Calculated properties

We ran r2SCAN meta-GGA on Ir substituting for Nb in amorphous NbN (averaged over sites) (remark: not checked against measurements; a learned potential made the glass; some hops end in hardly any well; some hops don't start from their lowest state; sites were chosen for an easy hop of the host's atom) and found that its migration barrier into a neighboring Nb vacancy is 1.25 eV.